DFT results

According to r2SCAN+rVV10, CdSnTeO6 in P312 has a CBM effective mass of 0.27 m0. At the r2SCAN+rVV10 level, orthorhombic divanadium pentoxide in Cmcm, #63 shows a CBM effective mass of 0.38 m0.